First-principles data

Formula, Space group, Case, Theory, Remark, Result
Fe5Pt4Ni, No. 47, -, GGA-PBEsol, -, Poisson's ratio from the Hill-averaged bulk and shear moduli 0.301; longitudinal wave velocity of the polycrystalline aggregate 5.066 km s⁻¹; vt (polycrystal) 2.701 km s⁻¹; Debye temperature ΘD from the average sound velocity 382.7 K
ordered Si0.5Ge0.5SbSe3, No. 148, R-3 atomic arrangement with 100% mixed pairs, r2SCAN+D3(BJ), -, electron effective mass m* 0.15 m_e
hexagonal diamond Si, P63/mmc, +1.5% shear strain between [0001] and [1-100], HSE06, -, mean nearest-neighbor separation 2.347 Å; shortest Si–neighbor distance in the first coordination shell 2.346 Å; maximum first-shell Si–neighbour separation r_max 2.369 Å
Ga4Al2AsSb5, C2, -, rSCAN, doubtful: it includes the strain energy of another functional's geometry, formation energy -0.30 eV atom⁻¹
stannite Cu2CdGeSe4, I-42m, -1% biaxial strain in the (001) plane, r²SCAN, -, volume per atom 23.0 Å³ per atom
Mg2CuAlTe4, No. 121, -, HSE06, -, calculated smallest direct gap 2.518 eV; directionally averaged hole effective mass (harmonic mean) 0.569 m_e
Li2CaGeSe4, No. 121, -, PET-OMat-S (machine-learned potential), -, c44 16.85 GPa; Poisson's ratio from the Hill-averaged bulk and shear moduli 0.316; longitudinal wave velocity of the polycrystalline aggregate 3.735 km s⁻¹; vt (polycrystal) 1.938 km s⁻¹; Debye temperature ΘD from the average sound velocity 225.4 K
C28H30O2S2, No. 2, at 3 GPa, DD-PBE0, -, calculated Eg 1.88 eV
LaTiO3, No. 74, constrained to the LaGaO3 lattice, r²SCAN, -, compression modulus 226 GPa
Ca2GdIr, No. 63, -, SevenNet-0 (machine-learned potential), -, G_Hill 11.60 GPa; Young's modulus (Voigt–Reuss–Hill average) 30.28 GPa; Poisson's ratio from the Hill-averaged bulk and shear moduli 0.305; longitudinal wave velocity of the polycrystalline aggregate 2.629 km s⁻¹; vt (polycrystal) 1.392 km s⁻¹; Debye temperature ΘD from the average sound velocity 149.4 K
Rh3Co13, No. 35, (010)-plane biaxial strain: -1%, SevenNet-0 (machine-learned potential), -, volume per atom 11.3 Å³ per atom
Na4CdAs2, No. 166, (0001)-plane biaxial strain: +1.2%, HSE06, -, volume per atom 29.3 Å³ per atom
GaAl3BP5, No. 160, (10-10)-plane biaxial strain: +0.5%, GGA-PBEsol, -, electron effective mass m* 0.21 m_e
EuCu, No. 194, -, GGA-PBEsol, -, crystal density 6.915 g/cm3; mean nearest-neighbor separation 2.719 Å; a-axis length 4.167 Å; lattice parameter c 13.76 Å; average distance from the Eu site to its 6 nearest neighbors 3.032 Å
Cu2CoAl3, No. 123, -, PBEsol+SOC, -, electronic density of states near the Fermi level (within about 0.2 eV) 0.361 states/eV per atom; maximum spin magnetic moment on a single atom 0.416 μ_B; maximum absolute m_orb over all atomic sites 0.019 μ_B
Ag2HfSO6, No. 225, at 10 GPa, HSE06, -, calculated Eg 4.05 eV
NiCo2HfO6, No. 146, (0001)-plane biaxial strain: +2.4%, GGA-PBEsol, -, out-of-plane strain ε⊥ for the (0001) orientation -3.312 %
double perovskite Ba2InNbO6, -, -, GGA-PBEsol, -, volume per atom 14.1 Å³ per atom
Ag3AuTe2, I4132, -, SevenNet-0 (machine-learned potential), -, formation energy -0.10 eV atom⁻¹
ordered Mg0.25Cd0.75S0.75Se0.25, No. 47, (100)-plane biaxial strain: +0.75%, PET-MAD-S 1.6 (machine-learned potential), -, volume per atom 20.5 Å³ per atom
HfTiCo2Ge4, P4mm, -, GGA-PBEsol, -, formation energy -0.53 eV atom⁻¹
CaZnCdTeO6, No. 146, -, HSE06, -, formation energy -1.64 eV atom⁻¹
La5ZnPb3, No. 193, (0001)-plane biaxial strain: +1.6%, LDA, -, calculated Eg 0.00 eV
PdAuAl2, No. 12, -, TM, -, electronic density of states near the Fermi level (within about 0.4 eV) 0.325 states/eV per atom; structural energy difference relative to the P-3m1 form -170.9 meV atom⁻¹